Q: What does HSE06 give for C₁₂H₁₇NO₃ (space group P-1)?
A: The calculated lowest direct bandgap is 6.11 eV and the bandgap calculated with spin–orbit coupling (SOC) is 6.11 eV.

Q: What does r2SCAN+rVV10 give for RhLaSr (space group P3m1)?
A: The formation energy per atom is -0.39 eV/atom.